According to r2SCAN, an In-on-vanadium substitution in CsCl-type VRu (6.25% In substitution) has a unit cell dimension a of 3.001 Å, an average bond length at the dopant site (8 nearest neighbors) of 2.697 Å and a per-atom volume change ΔV/V_0 of 1.560 %.

According to PBEsol, a neutral Se-site vacancy (next to 1 Ga and 3 V) in V3CoGaSe8 in R3m (simulation box of 26 atoms) has a mean outward relaxation of the nearest neighbours around the defect of -0.170 Å and a largest displacement of a host atom of 0.807 Å.

At the r2SCAN level, B substituting for C (next to 2 Ge and 2 Si) in Ge3Si7C2 in Cm (1 in 6) shows a density of states within about 0.4 eV of the Fermi energy of 0.083 states/eV per atom.

According to r2SCAN+D3(BJ), a sheet of TiSnPt2Se8 in Cm (3 layers) has a calculated direct band gap of 0.686 eV.

According to r2SCAN, the (100) surface plane of barium zincate (BaZnO2) in Pna2_1 (film thickness 9.5 Å) has an ionization energy of 2.66 eV.

According to LDA, a (110) film of AuSn (about 15 Å thick) has a density of states within about 0.2 eV of the Fermi energy of 0.421 states/eV per atom.

At the revTPSS level, a neutral Sc-on-Pd antisite in Mg2Sc2Pd in I4/mmm (25-atom cell, μ_i = μ_i(pure element)) (remark: doubtful: it includes the strain energy of another functional's geometry) shows an E_form of 2.36 eV.

At the rMS-RPBEl level, a neutral Ga-on-Ba antisite in Ba2Pt4Ga3Sb in C222 (simulation box of 30 atoms) shows a density of states within about 0.4 eV of the Fermi energy of 0.451 states/eV per atom.

At the r2SCAN+SOC level, a neutral Zn-on-Ru antisite in RuPtZnAl in F-43m (32-atom cell) shows a density of states within about 0.4 eV of the Fermi energy of 0.239 states/eV per atom.

At the PBEsol level, PtZn3 in Pmmn shows a bulk modulus K of 144 GPa.

At the mBEEF level, the (311) surface plane of silver (Ag) (film thickness 4.9 Å) shows a workfunction of 4.24 eV. In the lab, Ag (Fm-3m) shows a work function of 4.26 eV (pure bulk).

According to HSE06, the (010) surface plane of ordered Mg0.2Cd0.2Zn0.6Te in Imm2 (film thickness 8.8 Å) has an EA of 3.24 eV.

According to r2SCAN+rVV10, the (11-20) surface plane of ScCu4P2 in R-3m (film thickness 9.8 Å) has a density of states within about 0.2 eV of the Fermi energy of 0.277 states/eV per atom.

According to LDA, a thin film exposing the (001) face of ordered Mg2In2.5Ga0.5 (slab thickness of about 14 Å, indexed in the ordered cell, In atoms nearest the surface replaced with Pb) has a workfunction of 4.05 eV.

According to HSEsol, the (001) surface plane of TaNb2W8 in C2/m (film thickness 13.7 Å) has a workfunction of 3.88 eV.

According to HSE06, the (11-20) surface plane of ordered In0.6Al0.4P0.8Sb0.2 in R3m (film thickness 4.1 Å) has an ionization energy of 5.91 eV.

At the HSE06 level, the (100) surface plane of YCuOSe in P4/nmm (film thickness 7.7 Å) shows a calculated band gap of 1.91 eV. In experiments on bulk YCuOSe (P4/nmm), the optical gap is 2.58 eV (polycrystal, bulk sample).

At the MACE-MPA-0 (machine-learned potential) level, Rh2InSn in I4/mmm (remark: doubtful: it relaxed to a cell whose proportions differ from the given one's by over 8%) shows a bulk modulus K of 124 GPa.

At the LDA level, CaSc2Pt3 in P4/mmm (remark: doubtful: it includes the strain energy of another functional's geometry) shows a heat of formation of -1.15 eV/atom.

According to PBEsol, the (100) surface plane of La2TaN3O in Immm (film thickness 7.9 Å) has an ionization energy of 3.10 eV.

At the SG4 level, the (010) surface plane of Pt3S2Se2Te2 in Cm (film thickness 3.8 Å) (remark: doubtful: it includes the strain energy of another functional's geometry) shows a surface energy of 0.51 J m-2.

According to r2SCAN-L, a W-on-Sb substitution in lithium thioantimonate (Li3SbS4) in I-42m (1/8 substitution) has a net magnetic moment of the simulation cell (spin only) of 1 μB and a largest single-site spin moment (m_max) of 0.639 μB.

At the HSE06 level, Na2WO4 in R-3 shows a calculated band gap of 6.23 eV.

According to HSE06, YbNiAl in P31m has a density of states within about 0.4 eV of the Fermi energy of 0.531 states/eV per atom.

According to r2SCAN, HfTa2Ge2 in P4/mbm has a bulk modulus K of 184 GPa.

According to HSE06, the (001) surface plane of BaTeSe2 in C2/c (film thickness 7.2 Å) has an EA of 3.93 eV.

At the r2SCAN level, the (110) surface of Mo3Cr4 in I4/mmm (10.5 Å film) shows a density of states within about 0.2 eV of the Fermi energy of 0.761 states/eV per atom.

At the r2SCAN+D3(BJ) level, NbMo8 in I4/mmm shows a calculated band gap of 0.00 eV.

At the SevenNet-0 (machine-learned potential) level, Ag substituting for In (8-fold site) in Sr3Mg2In9 in C2/m (1 in 18) shows a substitutional energy of -0.17 eV.

At the LDA level, a P-on-O substitution (3-fold site) in sodalite-type tetracalcium trialuminate (1/26 substitution) shows a net magnetic moment of the simulation cell (spin only) of 1 μB and a largest single-site spin moment (m_max) of 0.838 μB.

According to PET-MAD-S 1.6 (machine-learned potential), Zr4Ag3 in I4/mmm (remark: without LO-TO splitting) has a highest Γ-point phonon frequency of 200 cm⁻¹.

According to r2SCAN, Ti2TaCo in P4/mmm has a density of states within about 0.4 eV of the Fermi energy of 0.952 states/eV per atom.